At the r2SCAN level, intermetallic TaPt14Cu (space group P4/mmm) shows a C_abs/V of a small sphere in water (400–700 nm) of 11 μm²/μm³ and a C_abs/V of a small sphere in water (700–1350 nm) of 3.0 μm²/μm³.